Computed values

hexagonal Re2N (space group P63/mmc); HSE06; D(E) averaged from about 0.2 eV below to about 0.2 eV above E_F: 0.252 states/eV per atom
monoclinic SnHgCu2Se3Te (space group Cm), (010) plane strained biaxially by -0.5%; LDA; D(E) averaged from about 0.2 eV below to about 0.2 eV above E_F: 0.081 states/eV per atom; energy difference ΔE with respect to the unstrained lattice: 0.308 meV per atom; mean in-plane stress (negative in compression): -0.432 GPa